Computed values

- SrSi2 [P4_132, no. 213], (001) face, 8.1 Å film: LAK (remark: doubtful) electron work function 3.58 eV
- NiCdSn2 [P-3m1, no. 164], (10-10) face, 11.0 Å film: DFT (PBE) (remark: doubtful: it includes the strain energy of another functional's geometry) surface formation energy 0.64 J/m^2